Calculated properties

According to transition-state theory on r²SCAN+rVV10, the reaction O-H* + Y(MeCp)3 → O-Y(MeCp)2* + MeCpH (Y(MeCp)3 = tris(methylcyclopentadienyl)yttrium) on OH-terminated amorphous HfO2 (6.7 OH nm⁻²) (1.19 nm² cell, gas at 10 Pa) (remark: this method missed its lab check on sticking probabilities; a lower path may exist; crowded by its periodic images; one patch of a glass that a learned potential made) has a kB T² d ln k/dT for the reaction from the adsorbed state at 250 °C of 0.51 eV, a log10 of the pre-exponential factor for the reaction from the adsorbed state in s⁻¹ at 250 °C of 12.6 and a base-10 logarithm of the unimolecular rate constant from the adsorbed state in s⁻¹ at 250 °C of 7.7.

According to rev-vdW-DF2//r²SCAN+rVV10, bis(ethylcyclopentadienyl)ruthenium adsorbed on a full inhibitor layer of methanesulfonic acid (bound by MeSO3H → CH3SO3* + ½ H2; 5.6 per nm²), less one molecule per cell, on bare TiN(100) surface (1.78 nm² cell) (remark: not checked against measurements) has a molecular ΔE_ads (negative for binding) of -0.72 eV.

At the optB88-vdW//r²SCAN+rVV10 level, the reaction C2F3O2* + H2 → CF3COOH + H* at a full inhibitor layer of CF3COOH (bound by CF3COOH + OH* → C2O2F3* + H2O; 3.4 per nm²) on OH-terminated amorphous SiO2 (4.1 OH nm⁻²) (1.45 nm² cell) (remark: r2SCAN+rVV10 missed its lab check on layers' densities and losses; one patch of a glass that a learned potential made; the slab has a lower form) shows an activation energy Ea referenced to the adsorbed state of 1.97 eV, a saddle-point energy relative to the isolated reactants of 1.80 eV, an energy of the adsorbed products relative to the separated reactants of 0.56 eV, a reaction energy from the separated reactants to the separated products of 1.10 eV and a gaseous product desorption energy of 0.53 eV.